Task: estimate the harmonic transition-state theory on r²SCAN+rVV10//rev-vdW-DF2 result for H transfer from adsorbed CH₃CHCH₃ to the Si/Ti-terminated C54-TiSi₂(131) surface (unit cell with a < b < c) to give CH₃CCH₃* and H* (remark: the same calculation in rev-vdW-DF2 missed its lab check on barriers).
Answer: log10 of the forward rate constant in s⁻¹ (200 °C) 5.4, log10 of the forward rate constant in s⁻¹ (300 °C) 6.7, log10 of the forward rate constant in s⁻¹ (400 °C) 7.6 and log10 of the backward rate constant in s⁻¹ (300 °C, per site at unit coverages) 7.8

Task: estimate the harmonic transition-state theory on RPBE//rev-vdW-DF2 result for SiCl₂* → SiCl* + Cl* on Rh(111) precovered with 7.9 CO/nm² (A = 1.01 nm²).
Answer: log10 of the forward rate constant in s⁻¹ (200 °C) 7.2, log10 of the forward rate constant in s⁻¹ (300 °C) 8.2, log10 of the forward rate constant in s⁻¹ (400 °C) 8.9 and log10 of the backward rate constant in s⁻¹ (300 °C, per site at unit coverages) 7.8

Task: estimate the harmonic transition-state theory on rev-vdW-DF2 result for chain-C6(ad) → 2 CCC(ad) on molybdenum (321) (chain-C6: a chain of bare carbon atoms) (remark: this method missed its lab check on barriers).
Answer: log10 of the forward rate constant in s⁻¹ (200 °C) 3.9, log10 of the forward rate constant in s⁻¹ (300 °C) 5.5, log10 of the forward rate constant in s⁻¹ (400 °C) 6.7 and log10 of the backward rate constant in s⁻¹ (300 °C, per site at unit coverages) 1.6

Q: What does harmonic transition-state theory on optB88-vdW//rev-vdW-DF2 give for the reaction CH2C* → CHC* + H* on Si-terminated HfSi(210) (axes b < c < a) (remark: the same calculation in rev-vdW-DF2 missed its lab check on barriers)?
A: The log10 of the forward rate constant in s⁻¹ (200 °C) is 2.4, the log10 of the forward rate constant in s⁻¹ (300 °C) is 4.3, the log10 of the forward rate constant in s⁻¹ (400 °C) is 5.6 and the log10 of the backward rate constant in s⁻¹ (300 °C, per site at unit coverages) is 9.0.

Task: estimate the harmonic transition-state theory on r²SCAN+rVV10//rev-vdW-DF2 result for the reaction Al(CH3)3* → Al(CH3)2* + CH3* on Al-terminated RuAl(100) precovered with 2.5 acac per nm² (1.61 nm² cell, acac: acetylacetonate) (remark: the same calculation in rev-vdW-DF2 missed its lab check on clean surfaces' barriers; may be too fast, as any rise to the separated fragments isn't counted).
Answer: log10 of the forward rate constant in s⁻¹ (200 °C) -4.7, log10 of the forward rate constant in s⁻¹ (300 °C) -1.8, log10 of the forward rate constant in s⁻¹ (400 °C) 0.3 and log10 of the reaction probability per collision from the gas (300 °C, if the layer doesn't block it) -5.7

Task: estimate the harmonic transition-state theory on optB88-vdW//rev-vdW-DF2 result for the dissociation of adsorbed SiCl₃N(CH₃)₂ into adsorbed SiCl₂N(CH₃)₂ and adsorbed Cl on the Ru/Si-terminated (110) surface of CsCl-type RuSi (remark: the same calculation in rev-vdW-DF2 missed its lab check on barriers).
Answer: log10 of the forward rate constant in s⁻¹ (200 °C) 2.7, log10 of the forward rate constant in s⁻¹ (300 °C) 4.3, log10 of the forward rate constant in s⁻¹ (400 °C) 5.5, log10 of the backward rate constant in s⁻¹ (300 °C, per site at unit coverages) -1.4 and log10 of the reaction probability per collision from the gas (300 °C) -6.3

Q: What does harmonic transition-state theory on rev-vdW-DF2 give for CHC* dissociation into CH* and C* on Cu(111) (remark: this method missed its lab check on barriers; the saddle has no imaginary mode on a rigid slab)?
A: The log10 of the forward rate constant in s⁻¹ (200 °C) is -16.5, the log10 of the forward rate constant in s⁻¹ (300 °C) is -11.5, the log10 of the forward rate constant in s⁻¹ (400 °C) is -7.9 and the log10 of the backward rate constant in s⁻¹ (300 °C, per site at unit coverages) is 10.1.

Task: estimate the harmonic transition-state theory on r²SCAN+rVV10//rev-vdW-DF2 result for the surface reaction between RuF₅* and AlH₃* giving AlH₃F* and RuF₄* on ruthenium (0001) (remark: the same calculation in rev-vdW-DF2 missed its lab check on barriers).
Answer: log10 of the forward rate constant in s⁻¹ (200 °C, per site at unit coverages) 9.9, log10 of the forward rate constant in s⁻¹ (300 °C, per site at unit coverages) 10.4, log10 of the forward rate constant in s⁻¹ (400 °C, per site at unit coverages) 10.8 and log10 of the backward rate constant in s⁻¹ (300 °C, per site at unit coverages) -10.6

Task: estimate the harmonic transition-state theory on r²SCAN+rVV10//rev-vdW-DF2 result for Si–N bond scission in SiN* to give Si* and N* on Co/Si-terminated CoSi(100) (remark: the same calculation in rev-vdW-DF2 missed its lab check on barriers; the saddle has no imaginary mode on a rigid slab; the slab's lower magnetic state isn't used).
Answer: log10 of the forward rate constant in s⁻¹ (200 °C) 2.6, log10 of the forward rate constant in s⁻¹ (300 °C) 4.4 and log10 of the forward rate constant in s⁻¹ (400 °C) 5.6

Q: What does harmonic transition-state theory on r²SCAN+rVV10//rev-vdW-DF2 give for bond scission in CH₂NH₂* yielding CHNH₂* + H* on Si-terminated TiSi(210) (axes chosen so that b < c < a) (remark: the same calculation in rev-vdW-DF2 missed its lab check on barriers)?
A: The log10 of the forward rate constant in s⁻¹ (200 °C) is 5.1, the log10 of the forward rate constant in s⁻¹ (300 °C) is 6.6, the log10 of the forward rate constant in s⁻¹ (400 °C) is 7.6 and the log10 of the backward rate constant in s⁻¹ (300 °C, per site at unit coverages) is 4.5.

Task: estimate the harmonic transition-state theory on rev-vdW-DF2 result for the reaction Ir(MeCp)(cod)* → Ir(cyclo[C(CH2)CHCHCHCH])(cod)* + H* on Ir(111) precovered with 1.2 (MeCp) per nm² (1.61 nm² cell, cod: 1,5-cyclooctadiene) (remark: this method missed its lab check on clean surfaces' barriers; may be too fast, as any rise to the separated fragments isn't counted).
Answer: log10 of the forward rate constant in s⁻¹ (200 °C) 4.2, log10 of the forward rate constant in s⁻¹ (300 °C) 5.7 and log10 of the forward rate constant in s⁻¹ (400 °C) 6.7

Q: What does harmonic transition-state theory on RPBE//rev-vdW-DF2 give for the reaction Co(PF₃)* → Co* + PF₃* on Al/Co-terminated CoAl(110) (remark: the saddle has no imaginary mode on a rigid slab; an earlier saddle may be higher; the saddle is mainly another motion than the bond's breaking)?
A: The log10 of the forward rate constant in s⁻¹ (200 °C) is 13.0, the log10 of the forward rate constant in s⁻¹ (300 °C) is 13.1 and the log10 of the forward rate constant in s⁻¹ (400 °C) is 13.1.

Task: estimate the harmonic transition-state theory on r²SCAN+rVV10//rev-vdW-DF2 result for the reaction H2* + F* → HF* + H* on Al-terminated γ-TiAl(110) (remark: the same calculation in rev-vdW-DF2 missed its lab check on barriers; only an estimate, as no saddle converged; the slab's lower magnetic state isn't used).
Answer: log10 of the forward rate constant in s⁻¹ (200 °C, per site at unit coverages) -1.5, log10 of the forward rate constant in s⁻¹ (300 °C, per site at unit coverages) 0.7, log10 of the forward rate constant in s⁻¹ (400 °C, per site at unit coverages) 2.3 and log10 of the backward rate constant in s⁻¹ (300 °C, per site at unit coverages) 8.2

Task: estimate the harmonic transition-state theory on optB88-vdW//rev-vdW-DF2 result for the elementary step Ta(NH₂)Br* → Ta(HBr)(NH)* on the N termination of ε-TaN(101̄1) (remark: the same calculation in rev-vdW-DF2 missed its lab check on barriers; only an estimate, as no saddle converged).
Answer: log10 of the forward rate constant in s⁻¹ (200 °C) -13.0, log10 of the forward rate constant in s⁻¹ (300 °C) -8.2, log10 of the forward rate constant in s⁻¹ (400 °C) -4.8 and log10 of the backward rate constant in s⁻¹ (300 °C) 8.4

Q: What does harmonic transition-state theory on RPBE//rev-vdW-DF2 give for SiClCH₃* → CH₃* + SiCl* on Si-terminated RhSi(011) (MnP-type, b < a < c)?
A: The log10 of the forward rate constant in s⁻¹ (200 °C) is 3.5, the log10 of the forward rate constant in s⁻¹ (300 °C) is 5.2, the log10 of the forward rate constant in s⁻¹ (400 °C) is 6.4 and the log10 of the backward rate constant in s⁻¹ (300 °C, per site at unit coverages) is 3.2.

Q: What does harmonic transition-state theory on rev-vdW-DF2 give for the reaction HI* → H* + I* on Si-terminated TaSi2(10-12) (remark: this method missed its lab check on barriers)?
A: The log10 of the forward rate constant in s⁻¹ (200 °C) is 11.8, the log10 of the forward rate constant in s⁻¹ (300 °C) is 11.9, the log10 of the forward rate constant in s⁻¹ (400 °C) is 11.9 and the log10 of the reaction probability per collision from the gas (300 °C) is -0.3.